Computed values

RPBE ΔSCF on r²SCAN+rVV10 geometries run on bare (111)-oriented copper surface, surface Cu atom (bonded to 9 Cu, and to C and Co of the adsorbate; 0.1 Å above the adsorbate-free surface's top heavy atom; one of 6 alike) beside reacted Co2(CO)8 (split into 2 × C4CoO4 (on Cu)), adsorbate coverage of 1.14 per nm² (remark: its lab check passed, but had no case like this; other products may be lower) finished: E_B(Cu 2p3/2) (E_F = 0, calibrated to one experimental line) = 933.03 eV, XPS chemical shift of Cu 2p3/2 from the substrate component = 0.22 eV